Calculated properties

At the r2SCAN+D3(BJ) level, ScGeTe3 (space group P-31m) shows a harmonic average of the effective mass of holes over crystal directions of 0.272 m_0.
According to HSE06, LaInOTe2 (space group Aem2) has a harmonic average of the effective mass of holes over crystal directions of 0.450 m_0.
According to PBEsol, MgPb3O4 (space group P-43m) has a harmonic average of the effective mass of holes over crystal directions of 1.006 m_0.
According to MS2, BaPtSe6 (space group P-1) has a harmonic average of the effective mass of holes over crystal directions of 0.923 m_0.
At the rev-vdW-DF2 level, Ba4Si2Se7S (space group Pm) (remark: doubtful) shows a harmonic average of the effective mass of holes over crystal directions of 0.545 m_0.
At the PBEsol level, InAl3P2Sb2 (space group Cmm2) shows a harmonic average of the effective mass of holes over crystal directions of 0.325 m_0, a polycrystalline shear modulus in the Voigt-Reuss-Hill approximation of 32.18 GPa, an E_Hill of 82.57 GPa, a VRH Poisson's ratio of 0.283 and a calculated Vickers hardness (empirical relation) of 4.859 GPa.
According to PBEsol, Ba2SnTe3 (space group P-3m1) has a harmonic average of the effective mass of holes over crystal directions of 0.625 m_0, a polycrystalline shear modulus in the Voigt-Reuss-Hill approximation of 18.84 GPa, an E_Hill of 48.09 GPa, an elastic constant C11 of 58.64 GPa and an elastic constant C12 of 17.48 GPa.
According to GLLB-SC, InAl3P4 (space group Pm) has a harmonic average of the effective mass of holes over crystal directions of 0.452 m_0.
At the r²SCAN level, In2Al3Sb5 (space group Imm2) shows a harmonic average of the effective mass of holes over crystal directions of 0.157 m_0.
At the r2SCAN+rVV10 level, SrCu2GeS2Se2 (space group C2) shows a harmonic average of the effective mass of holes over crystal directions of 1.106 m_0.
At the PBEsol+D3 level, BaGeS2 (space group Pm) shows a harmonic average of the effective mass of holes over crystal directions of 0.860 m_0.
At the SCAN+rVV10 level, AlGaSnI6 (space group R3) shows a harmonic average of the effective mass of holes over crystal directions of 1.038 m_0.
At the r2SCAN+SOC level, BaHfS3 (space group C2/m) (remark: doubtful) shows a harmonic average of the effective mass of holes over crystal directions of 0.468 m_0.
At the LAK level, Cs3HF2 (space group P-3m1) (remark: doubtful) shows a harmonic average of the effective mass of holes over crystal directions of 8.887 m_0.
At the WC level, CaPbGa2O5 (space group Cm) shows a harmonic average of the effective mass of holes over crystal directions of 1.222 m_0.
According to r2SCAN+SOC, K2CdGeTe4 (space group I-4) has a harmonic average of the effective mass of holes over crystal directions of 0.646 m_0.
At the TASK level, BaLuO6Br (space group P312) (remark: doubtful) shows a harmonic average of the effective mass of holes over crystal directions of 4.848 m_0.
According to TM, Sr3SnSe4 (space group Cmmm) has a harmonic average of the effective mass of holes over crystal directions of 0.769 m_0.
At the PBEsol level, RbLiZnSe2 (space group I-4m2) (remark: doubtful) shows a harmonic average of the effective mass of holes over crystal directions of 0.535 m_0.
At the PBEsol level, YTi2TaO8 (space group I-4m2) shows a harmonic average of the effective mass of holes over crystal directions of 4.199 m_0, a polycrystalline shear modulus in the Voigt-Reuss-Hill approximation of 62.30 GPa, an E_Hill of 169.0 GPa, an elastic constant C11 of 338.2 GPa and an elastic constant C12 of 94.91 GPa.
According to LDA, YScAlN3 (space group P3m1) (uniaxial strain ε = +2% along [0001]) (remark: doubtful: the gap is so narrow that the bands may be inverted) has a harmonic average of the effective mass of holes over crystal directions of 0.437 m_0.
According to r²SCAN, Cs3ClBr2 (space group P-3m1) (remark: doubtful) has a harmonic average of the effective mass of holes over crystal directions of 2.346 m_0.
At the r²SCAN level, NaLi3TiS4 (space group P-43m) shows a harmonic average of the effective mass of holes over crystal directions of 1.814 m_0.
According to mBEEF, Cs2HgSe (space group Fm-3m) (remark: doubtful) has a harmonic average of the effective mass of holes over crystal directions of 1.332 m_0.
According to HISS, Sr2WCO6 (space group P-1) (remark: doubtful) has a harmonic average of the effective mass of holes over crystal directions of 0.349 m_0.
At the r²SCAN level, CaMg5Sb4 (space group P-3m1) shows a harmonic average of the effective mass of holes over crystal directions of 0.237 m_0.
According to SG4, SrB2C2 (space group I4/mcm) (remark: doubtful: the gap is so narrow that the bands may be inverted) has a harmonic average of the effective mass of holes over crystal directions of 0.502 m_0.
According to MGGAC, CsRbCd2As2 (space group P4mm) has a harmonic average of the effective mass of holes over crystal directions of 0.525 m_0.
According to HISS, In2Ga3P3Te2Se (space group Pmm2) has a harmonic average of the effective mass of holes over crystal directions of 0.453 m_0 and a mixing energy relative to In2Ga3P3Se3 and In2Ga3P3Te3 in the Pmm2 structure of 8.753 meV per atom.
At the r2SCAN+D3(BJ) level, AlGa5Te6 (space group Cm) shows a harmonic average of the effective mass of holes over crystal directions of 0.385 m_0, a highest Gamma-point phonon wavenumber of the calculated cell of 366.4 cm^-1 and a mixing energy relative to GaTe and AlTe in the C2/m structure of -3.642 meV per atom.
According to LDA+U, Fr2MnCdBrCl5 (space group Cm) (remark: doubtful) has a harmonic average of the effective mass of holes over crystal directions of 1.876 m_0.
According to TASK, SnZrSiGeO7 (space group P1) (remark: doubtful) has a harmonic average of the effective mass of holes over crystal directions of 2.215 m_0.